compound  symmetry  method  calculated smallest direct gap [eV]  mass per unit volume [g/cm3]  signed distance to the hull of all other phases (positive above) [meV atom⁻¹]
CuInMg2S4  I-42m, no. 121  HSE06+D3  2.61  3.47  66